DFT results

| compound | case | theory | remark | ε(+2/+1) − E_VBM, 4H-SiC [eV] |
|---|---|---|---|---|
| Si vacancy with added 4 H near the interface of SiO2 on the polar faces of 4H-SiC | 0.7 Å from the SiO2/4H-SiC(0001) Si-face interface (interface 1), on the 4H-SiC side | r2SCAN meta-GGA | one site in one model; a metastable level in HSE06; a broken-symmetry spin state; its depth differs with its charge; the same calculation in HSE06 missed its lab check | 0.51 |